{"formula": "La2Cd7Bi7", "sg": "Cm", "xc": "r²SCAN", "magnetic moment [μB per atom]": 0.00}
{"formula": "InNbO4", "sg": "P2/c", "xc": "HSE", "magnetic moment [μB per atom]": 0.00}
{"formula": "Mn3VO6", "sg": "P1", "xc": "r2SCAN+U", "magnetic moment [μB per atom]": 0.40}
{"formula": "Mn2CoNi", "sg": "Pm-3m", "xc": "r²SCAN", "magnetic moment [μB per atom]": 2.26}
{"formula": "KNaSmNbO5", "sg": "P4/nmm", "xc": "HSE", "remark": "4f moments left out", "magnetic moment [μB per atom]": 0.00}
{"formula": "Rb2KFeF5", "sg": "Ima2", "xc": "r2SCAN+U", "magnetic moment [μB per atom]": 0.00}
{"formula": "Ca2CuFeN2", "sg": "P42/mcm", "xc": "HSE", "magnetic moment [μB per atom]": 0.50}
{"formula": "InOF", "sg": "Pbcm", "xc": "r²SCAN", "magnetic moment [μB per atom]": 0.00}
{"formula": "ZrTiSi", "sg": "P-62m", "xc": "GGA-PBE", "magnetic moment [μB per atom]": 0.00}
{"formula": "Hg2TeSe", "sg": "P-4m2", "xc": "r2SCAN+rVV10", "magnetic moment [μB per atom]": 0.00}
{"formula": "PdCrO4", "sg": "Cmmm", "xc": "r²SCAN", "magnetic moment [μB per atom]": 0.00}
{"formula": "KYbF3", "sg": "Pnma", "xc": "GGA-PBE", "magnetic moment [μB per atom]": 0.02}